Simulation summary

PuS2 [P4/nmm]; DFT-r2SCAN; mean Pu Bader volume: 18.6 Å³; mean S Bader volume: 21.6 Å³
orthorhombic C12H8Br2N4Ni [Fdd2]; r²SCAN+rVV10; effective mass of holes in the c direction: 0.40 m₀
rhombohedral Ni3Zn3Ge [R-3m]; DFT-r2SCAN; C_abs/V of a small sphere in water (400–700 nm): 28 μm²/μm³; C_abs/V of a small sphere in water (700–1350 nm): 5.3 μm²/μm³
hexagonal ZrCuAu [P-6m2]; DFT-r2SCAN; real part of the relative permittivity at 633 nm: -6.6; ε_2 at 633 nm: 22
monoclinic CsScP2Se2S5 [C2]; r²SCAN+rVV10; mean Cs Bader volume: 38.2 Å³; mean Sc Bader volume: 10.5 Å³; mean P Bader volume: 11.5 Å³; mean Se Bader volume: 34.5 Å³; mean S Bader volume: 30.6 Å³
Sm4Mo4O11 [Pbam]; r²SCAN+U; number of 5d electrons per samarium atom in filled states: 1.2; occupied Sm 5d band center relative to the valence band maximum: -3.99 eV; number of 4d electrons per molybdenum atom in filled states: 4.4; occupied Mo 4d band center relative to the valence band maximum: -3.30 eV; number of 2p electrons per oxygen atom in filled states: 4.9; occupied O 2p band center relative to the valence band maximum: -3.95 eV
cubic NdB6 [Pm-3m]; DFT-r2SCAN; L*: 41; CIELAB a*: 13; b* value: -27; CIELAB chroma C*: 30
cubic LuPdCuCd [F-43m]; DFT-r2SCAN; real part of the relative permittivity at 633 nm: -11; ε_2 at 633 nm: 3.3
Cs2SiTeS2 [C2/m]; r²SCAN+rVV10; hole mass along the b-axis: 0.67 m₀; hole mass along an axis tilted 18° from [101]: 2.4 m₀; hole mass along an axis tilted 6° from [10−1]: 10 m₀
ScTiRhIr [F-43m]; DFT-r2SCAN; calculated band gap E_g: 0.00 eV
hexagonal ErMn2 [P63/mmc]; DFT-r2SCAN; partial DOS of Er 5d states at E_F per eV and Er atom: 0.73; partial DOS of Mn 3d states at E_F per eV and Mn atom: 0.52
Co3Ni2Pt2 [C2/m]; DFT-r2SCAN; bulk modulus K: 220 GPa
orthorhombic TaRu3 [Imm2]; DFT-r2SCAN; bulk modulus K: 297 GPa
Na3Rh3PuS8 [R-3m]; DFT-r2SCAN; average electron effective mass: 1.10 m₀
monoclinic K2BaThTe4 [P2/m]; r²SCAN+rVV10; mean K Bader volume: 23.2 Å³; mean Ba Bader volume: 28.8 Å³; mean Th Bader volume: 24.8 Å³; mean Te Bader volume: 55.1 Å³
LiCr(CO3)(SO4) [P21]; r²SCAN+U shifted to the HSE06 gap; long-wavelength refractive index: 1.59; high-frequency relative permittivity: 2.51; refractive index n (λ = 589 nm): 1.60; optical birefringence (λ → ∞): 0.130; double refraction for 589 nm light: 0.140; ν_d: 44